{"compound": "Ti2Rh5Ga", "space_group": "Pbam", "method": "r2SCAN", "compression modulus [GPa]": 233}
{"compound": "La2SnSb", "space_group": "R-3m", "method": "r2SCAN+rVV10", "compression modulus [GPa]": 52}
{"compound": "HfZr2C3", "space_group": "P-3m1", "method": "r2SCAN+rVV10", "compression modulus [GPa]": 239}
{"compound": "YIrCu", "space_group": "Pnma", "method": "r2SCAN+rVV10", "compression modulus [GPa]": 138}
{"compound": "CaRh2Si2", "space_group": "I4/mmm", "method": "r2SCAN", "compression modulus [GPa]": 131}
{"compound": "Y6MgFe2", "space_group": "Immm", "method": "r2SCAN", "compression modulus [GPa]": 47}
{"compound": "NiSb7As24Te48", "space_group": "P1", "method": "r2SCAN+rVV10", "compression modulus [GPa]": 23}
{"compound": "HeBa3In2O6", "space_group": "I4/mmm", "method": "r2SCAN+rVV10", "compression modulus [GPa]": 103}
{"compound": "CsBiHgSe3", "space_group": "Cmcm", "method": "r2SCAN+rVV10", "compression modulus [GPa]": 24}
{"compound": "BiGaTe2", "space_group": "R3m", "method": "r2SCAN", "compression modulus [GPa]": 20}
{"compound": "ZrVP", "space_group": "Pnma", "method": "r2SCAN+rVV10", "compression modulus [GPa]": 189}
{"compound": "Hf2CuSi4", "space_group": "Cmcm", "method": "PBEsol", "compression modulus [GPa]": 144}
{"compound": "Ba3NiO4", "space_group": "R-3c", "method": "r2SCAN", "compression modulus [GPa]": 79}
{"compound": "TiAl3-type VPt3", "method": "r2SCAN", "compression modulus [GPa]": 256}
{"compound": "NaCl-type GaN", "lab value": "bulk modulus 208 GPa (NaCl type, bulk material, high-pressure phase, high-pressure X-ray diffraction)", "method": "r2SCAN", "compression modulus [GPa]": 244}
{"compound": "TaAl3", "space_group": "C2/m", "method": "r2SCAN", "compression modulus [GPa]": 116}